Calculated properties

crystal	symmetry	system	theory	remark	result
reaction Ru(C2H5)Cp(CO)2* → Ru(cyclo[CCHCHCHCH])(C2H5)(CO)2* + H* on Ru(0001) precovered with 7.5 NH per nm²	-	slab cell with a surface area of 1.59 nm²	harmonic transition-state theory on RPBE//rev-vdW-DF2	the layer has a lower arrangement that the search missed; may be too fast, as any rise to the separated fragments isn't counted; the reactant is unbound in this method, so this means little	log10 of the forward rate constant in s⁻¹ (200 °C) 3.5; log10 of the forward rate constant in s⁻¹ (300 °C) 5.0; log10 of the forward rate constant in s⁻¹ (400 °C) 6.1
Rh interstitial in a-MgAl2O4	-	q = +1, E_F = E_g/2 above the VBM, average of the lowest-energy sites of all cells	r2SCAN	not checked against measurements; a learned potential made the glass	solution energy (against bulk Rh) 3.02 eV; solution energy (against a free Rh atom) -2.39 eV
ceria (CeO2)	Fm-3m	Ag on Ce's site	r2SCAN with HSE06 band edges	a charge may not be stable; such peaks were too low in GaN	emission peak if radiative (hole capture at charge -2) 0.99 eV
amorphous In-Ga-O with In:Ga = 1:5	-	Ga atom (bonded to 4 O; 3.94 Å from the defect) at an O vacancy holding one H (charge -1; as H on metal; the missing O was bonded to 4 Ga; nearest metals Ga at 1.4 Å, Ga at 1.8 Å, Ga at 2.3 Å, Ga at 2.5 Å and Ga at 3.3 Å)	LAK on r2SCAN geometries	such values missed their lab check; a learned potential made the glass; it may ionize in a larger cell; metals trap two of the electrons, and in HSE06 such forms are almost never as stable as charge +1; the sign means little, as η is near 1	quadrupole coupling C_Q of ⁷¹Ga -17.3 MHz
Si on Hf's site near the interface of Hf0.5Zr0.5O2/SiO2 on Si(001)	-	0.8 Å into the amorphous SiO2 from interface 2, the first interface of SiO2 with Hf0.5Zr0.5O2, at a site bonded to 5 O	HSE06	one site in one model	net spin moment (charge state -2) 0.00 μB; length of the Si atom's shortest bond, to O (charge state -2) 1.654 Å; intrinsic atomic orbital (IAO) charge of the Si atom (charge state -2) 0.94 e
an extra Mn atom in organosilicate glass (SiCOH) with one methyl group to each Si	-	charge +2, Fermi level at mid-gap, mean over cells' lowest sites	r2SCAN	not checked against measurements; the glass is a bond-switching model	solution energy (against bulk Mn) 2.97 eV; solution energy (against a free Mn atom) -0.25 eV
reaction Al(CH3CH(CH2)CH3)3(g) + 1/2 [Cu(iPr-amd)]2(g) → CuAl(s) + HiPr-amd(g) + 3 CH3C(CH2)CH3(g) + H2(g)	-	HiPr-amd: N,N'-diisopropylacetamidine, iPr-amd: N,N'-diisopropylacetamidinate	RPBE//rev-vdW-DF2	this method missed its lab check, putting depositions too far uphill	electronic reaction energy 0.11 eV; reaction free energy with each gas at 1 bar (200 °C) -2.87 eV; reaction free energy with each gas at 1 bar (300 °C) -3.42 eV; reaction free energy with each gas at 1 bar (400 °C) -3.97 eV
Ag interstitial in a-InGaZnO4	-	charge +2 e, most stable site in each amorphous cell, cell-averaged	r2SCAN	a learned potential made the glass	Bader charge of Ag 0.93 e; net spin moment 1 μB
Hf2Si2O5N2 glass	-	reaction Si-O + NH3 → Si-NH2 + H-O of one molecule with one Si-O bond, single bond site chosen for a low-lying transition state (Si–O, 1.61 Å), Si attacked with 3 O and 1 N bonded, O leaving with 1 Si and 1 Hf bonded at 166° to the bond	transition-state theory on r2SCAN+rVV10	not checked against measurements; a learned potential made the glass; other bonds change too; may be several orders of magnitude too high; the search is unsure in glasses with a metal; the highest of 2 saddles; the attacked bond doesn't fully break; a higher saddle may lie on the way; no tunnelling or back reaction	log10 of the rate per bond in s⁻¹ (in equilibrium with the gas at 1 bar, 25 °C) -6.8
tetragonal PbTiO3	P4mm	Cr on Pb's site	DD-RSH-CAM	this charge state isn't settled	distance from the Cr atom to its nearest neighbour, O (charge -2) 1.97 Å; displacement of the Cr atom from the lattice site (charge -2) 1.13 Å
3-layer stack of WSi2N4 in AbBcBbA BaAcAaB AbBcBbA stacking	-	sites labeled bottom to top, uppercase for anions and lowercase for cations	optB86b-vdW	not checked against measurements; this method probably binds layers somewhat too strongly	interlayer binding energy (per interface) 30.07 meV/Å²
a-In–Ga–Zn–O with cation ratio In:Ga:Zn = 1:2:1	-	O atom (bonded to 2 Ga and 1 Zn; 3.82 Å from the defect) at an O vacancy with two H 2.2 and 4.7 Å away (charge +2; as one H on metal and a hydroxyl; the missing O was bonded to 2 In, 1 Ga and 1 Zn; the metals nearest to the vacant site are Zn at 2.0 Å, Ga at 2.1 Å, In at 2.5 Å, In at 2.9 Å and Ga at 3.2 Å)	LAK on r2SCAN geometries	such values missed their lab check; a learned potential made the glass	quadrupole coupling C_Q of ¹⁷O 4.66 MHz
CH3CH2OH* → CH2CH2OH* + H* on Ir(111) at a MeCp precoverage of 1.9 nm⁻²	-	slab cell with a surface area of 1.61 nm²	harmonic transition-state theory on rev-vdW-DF2	this method missed its lab check on clean surfaces' barriers; any barrier to entering the layer is left out	log10 of the reaction probability per collision from the gas (300 °C, if the layer doesn't block it) -5.8
amorphous In-Ga-Zn oxide (In:Ga:Zn = 2:1:3)	-	O atom (bonded to 1 In and 3 Zn; 2.64 Å from the defect) at an O vacancy (charge +2; the missing O was bonded to 1 In, 1 Ga and 2 Zn; nearest metals Zn at 2.2 Å, Ga at 2.3 Å, Zn at 2.4 Å, In at 2.6 Å and Zn at 3.4 Å)	LAK on r2SCAN geometries	such values missed their lab check; a learned potential made the glass	quadrupole coupling C_Q of ¹⁷O 2.84 MHz
freestanding Hf0.5Zr0.5O2 membrane with (011) faces and 8 cation layers, derived from the polar oIII polymorph (Pca2_1)	-	[001] polar axis, Hf and Zr on alternating atomic planes, H2O adsorbed on both surfaces at 5 per 37 Å² each	LDA on r2SCAN+rVV10 geometries	the same calculation in r2SCAN+rVV10 missed its lab check; includes the effect of the field from its faces' net charge; the bare film is only metastable	energy change from the bare film (per H2O taken up, negative if favorable) -1.499 eV
Si2N2O	Cmc21	Al on Si's site next to P on Si's site, charge -1, spin 1/2, about C1 symmetry, nucleus: O with 2 Si at 1.61 to 1.62 Å, 3.88 Å from the atom with the most spin	HSE06	this charge is never the stable one	net p spin on the atom (in its PAW sphere) 0.003 electrons